Calculated properties

* layered hexagonal phase of Al0.67Sc0.33N with a lanthanum cation fraction of 16.7%, constrained to stay flat, clamped to the wurtzite phase's (0001) plane at 0% biaxial strain, one quasi-random Al24Sc16La8N48 cell: HSE06 on r2SCAN+rVV10 geometries (remark: not checked against measurements) relative energy with respect to the wurtzite film 255.2 meV per formula unit
* layered hexagonal (held flat) AlN with In on 16.7% of the cation sites, clamped to the wurtzite phase's (0001) plane at +3% biaxial strain, one quasi-random Al40In8N48 cell: HSE06 on r2SCAN+rVV10 geometries (remark: not checked against measurements) relative energy with respect to the wurtzite film 301.4 meV per formula unit
* layered hexagonal phase of GaN with a lutetium cation fraction of 16.7%, constrained to stay flat, clamped to the wurtzite phase's (0001) plane at +2% biaxial strain, one quasi-random Ga40Lu8N48 cell: r2SCAN+rVV10 (remark: not checked against measurements) relative energy with respect to the wurtzite film 359.1 meV per formula unit
* layered hexagonal phase of AlN with a boron cation fraction of 4.17%, constrained to stay flat, clamped to the wurtzite phase's (0001) plane at -2% biaxial strain, one quasi-random Al46B2N48 cell: r2SCAN+rVV10 (remark: not checked against measurements) relative energy with respect to the wurtzite film 576.2 meV per formula unit
* layered hexagonal phase of ZnO with a magnesium cation fraction of 16.7%, constrained to stay flat, clamped to the wurtzite phase's (0001) plane at +2% biaxial strain, one quasi-random Zn40Mg8O48 cell: HSE06 on r2SCAN+rVV10 geometries (remark: not checked against measurements) relative energy with respect to the wurtzite film 163.9 meV per formula unit
* layered hexagonal phase of Al0.75Sc0.25N with a gallium cation fraction of 8.33%, constrained to stay flat, clamped to the wurtzite phase's (0001) plane at -2% biaxial strain, one quasi-random Al32Sc12Ga4N48 cell: HSE06 on r2SCAN+rVV10 geometries (remark: not checked against measurements) relative energy with respect to the wurtzite film 460.2 meV per formula unit
* layered hexagonal phase of AlN with a scandium cation fraction of 41.7%, constrained to stay flat, clamped to the wurtzite phase's (0001) plane at -2% biaxial strain, one quasi-random Al28Sc20N48 cell: r2SCAN+rVV10 (remark: not checked against measurements) relative energy with respect to the wurtzite film 311.5 meV per formula unit
* layered hexagonal phase of AlN with a lutetium cation fraction of 16.7%, constrained to stay flat, clamped to the wurtzite phase's (0001) plane at -1% biaxial strain, one quasi-random Al40Lu8N48 cell: HSE06 on r2SCAN+rVV10 geometries (remark: not checked against measurements) relative energy with respect to the wurtzite film 460.1 meV per formula unit
* layered hexagonal (held flat) GaN with Gd on 16.7% of the cation sites, clamped to the wurtzite phase's (0001) plane at 0% biaxial strain, one quasi-random Ga40Gd8N48 cell: r2SCAN meta-GGA (remark: not checked against measurements) relative energy with respect to the wurtzite film 450.2 meV per formula unit
* layered hexagonal (held flat) AlN with Sc on 25% of the cation sites, clamped to the wurtzite phase's (0001) plane at 0% biaxial strain, one quasi-random Al36Sc12N48 cell: GGA-PBEsol (remark: not checked against measurements) relative energy with respect to the wurtzite film 240.2 meV per formula unit
* layered hexagonal (held flat) AlN with Mg on 16.7% of the cation sites and Ta on 8.33% of the cation sites, clamped to the wurtzite phase's (0001) plane at +3% biaxial strain, one quasi-random Al36Mg8Ta4N48 cell: r2SCAN+rVV10 (remark: not checked against measurements) relative energy with respect to the wurtzite film 120.7 meV per formula unit
* layered hexagonal phase of GaN with an indium cation fraction of 33.3%, constrained to stay flat, clamped to the wurtzite phase's (0001) plane at -3% biaxial strain, one quasi-random Ga32In16N48 cell: r2SCAN+rVV10 (remark: not checked against measurements) relative energy with respect to the wurtzite film 624.2 meV per formula unit
* GaN, layered hexagonal structure, planar layers (constrained), clamped to the wurtzite phase's (0001) plane at +2% biaxial strain: DFT-LDA (remark: not checked against measurements) relative energy with respect to the wurtzite film 485.2 meV per formula unit
* layered hexagonal phase of AlN with a scandium cation fraction of 16.7%, constrained to stay flat, clamped to the wurtzite phase's (0001) plane at -2% biaxial strain, one quasi-random Al40Sc8N48 cell: HSE06 on r2SCAN+rVV10 geometries (remark: not checked against measurements) relative energy with respect to the wurtzite film 487.8 meV per formula unit
* layered hexagonal (held flat) GaN with Y on 16.7% of the cation sites, clamped to the wurtzite phase's (0001) plane at +3% biaxial strain, one quasi-random Ga40Y8N48 cell: r2SCAN+rVV10 (remark: not checked against measurements) relative energy with respect to the wurtzite film 321.4 meV per formula unit
* (Mg, Ta) co-doped layered hexagonal AlN with 25% Mg and 12.5% Ta on the cation sites, layers held flat, clamped to the wurtzite phase's (0001) plane at 0% biaxial strain, one quasi-random Al30Mg12Ta6N48 cell: r2SCAN+rVV10 (remark: not checked against measurements) relative energy with respect to the wurtzite film 225.8 meV per formula unit
* (Ca, Si) co-doped layered hexagonal AlN with 8.33% Ca and 8.33% Si on the cation sites, layers held flat, clamped to the wurtzite phase's (0001) plane at -3% biaxial strain, one quasi-random Al40Ca4Si4N48 cell: HSE06 on r2SCAN+rVV10 geometries (remark: not checked against measurements) relative energy with respect to the wurtzite film 633.6 meV per formula unit
* layered hexagonal (held flat) AlN with Lu on 8.33% of the cation sites, clamped to the wurtzite phase's (0001) plane at +3% biaxial strain, one quasi-random Al44Lu4N48 cell: HSE06 on r2SCAN+rVV10 geometries (remark: not checked against measurements) relative energy with respect to the wurtzite film 200.2 meV per formula unit
* layered hexagonal phase of Al0.67Sc0.33N with a gallium cation fraction of 8.33%, constrained to stay flat, clamped to the wurtzite phase's (0001) plane at -1% biaxial strain, one quasi-random Al28Sc16Ga4N48 cell: r2SCAN+rVV10 (remark: not checked against measurements) relative energy with respect to the wurtzite film 314.2 meV per formula unit
* layered hexagonal phase of GaN with a lanthanum cation fraction of 8.33%, constrained to stay flat, clamped to the wurtzite phase's (0001) plane at +3% biaxial strain, one quasi-random Ga44La4N48 cell: GGA-PBEsol (remark: not checked against measurements) relative energy with respect to the wurtzite film 367.5 meV per formula unit
* layered hexagonal (held flat) ZnO with Mg on 50% of the cation sites, clamped to the wurtzite phase's (0001) plane at +1% biaxial strain, one quasi-random Zn24Mg24O48 cell: DFT-LDA (remark: not checked against measurements) relative energy with respect to the wurtzite film 120.8 meV per formula unit
* layered hexagonal phase of AlN with a lanthanum cation fraction of 16.7%, constrained to stay flat, clamped to the wurtzite phase's (0001) plane at +3% biaxial strain, one quasi-random Al40La8N48 cell: HSE06 on r2SCAN+rVV10 geometries (remark: not checked against measurements) relative energy with respect to the wurtzite film 295.4 meV per formula unit
* layered hexagonal (held flat) ZnO, clamped to the wurtzite phase's (0001) plane at +2% biaxial strain: HSE06 on r2SCAN+rVV10 geometries (remark: not checked against measurements) relative energy with respect to the wurtzite film 190.6 meV per formula unit
* layered hexagonal phase of Al0.67Sc0.33N with an yttrium cation fraction of 8.33%, constrained to stay flat, clamped to the wurtzite phase's (0001) plane at +3% biaxial strain, one quasi-random Al28Sc16Y4N48 cell: r2SCAN+rVV10 (remark: not checked against measurements) relative energy with respect to the wurtzite film 76.5 meV per formula unit